We ran derived from AMSET without the carriers' screening of phonons (r2SCAN's bands fitted to HSE06's, with spin-orbit coupling), and from the phonons' Boltzmann equation (r2SCAN+U) on CsCuO2 (Cmcm) and found that its peak figure of merit with holes at 300 K for the calculated lattice is 0.0124. When Rh4LaBa (F-43m) is calculated with DFT-r2SCAN, the phonon-limited resistivity at 300 K along the best direction in r2SCAN, with any correction for spin-orbit coupling is 36.86 μΩ cm. When NbLi3S4 (P-43m) is calculated with DFT-r2SCAN, the calculated band gap is 3.1 eV. We ran DFT-r2SCAN on SnVTiC (P63mc) and found that its density is 6.72 g/cm³, its energy above competing phases is 32 meV/atom, its cohesive energy is 5.64 eV/atom and its states at Fermi level is 0.55 per eV per atom.